Computed values

Calculations on the reaction Al(OCH3)2* + CH3OH(g) → Al(OCH3)3* + H* (on O) at a top Al atom (originally bonded to 3 O) on α-Al2O3 (0001), clean surface (1.37 nm² cell) with rev-vdW-DF2//r2SCAN+rVV10 (remark: not checked against measurements) yield a ΔE of ligand uptake of -2.26 eV. With RPBE//r2SCAN+rVV10, we obtain for the reaction AlH* + F* + SiH4(g) → AlH2* + SiH3F(g) at a top Al atom (originally bonded to 5 F) on amorphous AlF3 (1.39 nm² cell) (remark: not checked against measurements; a state may be metastable; one site of one small amorphous model) a ΔE of ligand uptake of 0.82 eV. With rev-vdW-DF2//r2SCAN+rVV10, we obtain for the reaction Hf* + Cl* + HCOOH(g) → Hf(HCOO)* + HCl(g) at a top Hf atom (originally bonded to 4 O and 3 Cl) on Cl-terminated m-HfO2(-111) (9.2 Cl nm⁻²) (1.31 nm² cell) (remark: not checked against measurements; a state may be metastable; includes the strain of a crowded layer; may include a rearrangement of the surface) a ΔE of ligand uptake of -0.97 eV. Calculations on the reaction Hf(PMe3)* + PMe3(g) → Hf(PMe3)2* at a top Hf atom (originally bonded to 6 F) on amorphous-state HfF4 (1.39 nm² cell) with rev-vdW-DF2//r2SCAN+rVV10 (remark: not checked against measurements; a state may be metastable; one site of one small amorphous model) yield a ΔE of ligand uptake of -0.34 eV. Calculations on the reaction Zr(NMe2)* + F* + Ga(NMe2)3(g) → Zr(NMe2)2* + GaF(NMe2)2(g) at a top Zr atom (originally bonded to 6 F) on (100) surface of β-ZrF4 (1.54 nm² cell) with ωB97M-V//r2SCAN+rVV10 (remark: not checked against measurements; a state may be metastable) yield a ΔE of ligand uptake of 0.36 eV. Calculations on the reaction Zn* + F* + SiCl4(g) → ZnCl* + SiFCl3(g) at a top Zn atom (originally bonded to 4 F and 1 O) on fluorinated (10-10) facet of wurtzite-phase ZnO carrying 11.9 F per square nanometre (1.34 nm² cell) with HSE06-D3(BJ)//r2SCAN+rVV10 (remark: not checked against measurements; the surface is metastable, as it has a lower form) yield a ΔE of ligand uptake of -1.13 eV. With RPBE//r2SCAN+rVV10, we obtain for the reaction Zr(acac)* + F* + Sn(acac)2(g) → Zr(acac)2* + SnF(acac)(g) at a top Zr atom (originally bonded to already come out onto the surface, 6.4 Å from its site, and has 6 F) on fluorinated (-111) surface of monoclinic ZrO2 with 18.0 F atoms per nm² (in a rebuilt form of the surface, 1.33 nm² cell) (remark: not checked against measurements; crowded by its periodic images; includes a rearrangement of the surface; the surface has many rebuilt forms, and lower ones may exist; the surface is metastable, as it has a lower form) a ΔE of ligand uptake of -0.41 eV.